perovskite ScVO3 by r2SCAN -> enthalpy of formation -3.2 eV/atom
Ba2MgAl2As4 in C2/m by r2SCAN+D3(BJ)-ATM -> calculated maximum bandgap in the neighbourhood of the Fermi energy 0.615 eV, calculated energy gap between occupied and unoccupied states 0.615 eV